{"compound": "Cu2HgSiTe2Se2", "space_group": "C2", "system": "N on Te's site", "method": "DD-RSH-CAM", "acceptor ionization energy (0/-) [eV]": 0.02, "trap depth E_c − E_t (0/-) [eV]": 1.07}
{"compound": "β-GaSe", "space_group": "P63/mmc", "system": "Br on Se's site, in the growth that favours it most", "method": "r2SCAN+rVV10 with HSE06 band edges", "formation energy ΔE_f with the Fermi level at the center of the bandgap [eV]": 1.07}
{"compound": "ZnIrF6 (10-11) surface", "space_group": "R-3, rhombohedral", "system": "top layer a half-occupied layer of Zn, then F", "method": "r2SCAN", "vertical relaxation of surface zinc (negative towards the centre of the slab) [Å]": -1.23}
{"compound": "wolframite-type MnMoO4", "space_group": "P2/c", "system": "(110) surface, ending in 2 O over MnMo, from the bulk band edges", "method": "r2SCAN+U", "E_vac − E_CBM [eV]": 5.12}